Computed values

- gaseous GeH3Me, name: methylgermane: ωB97X-D3(BJ) Hirshfeld charge on the Ge atom 0.28 e, Hirshfeld charge on each lone H on the central Ge -0.07 e, Hirshfeld charge on the methyl ligand -0.08 e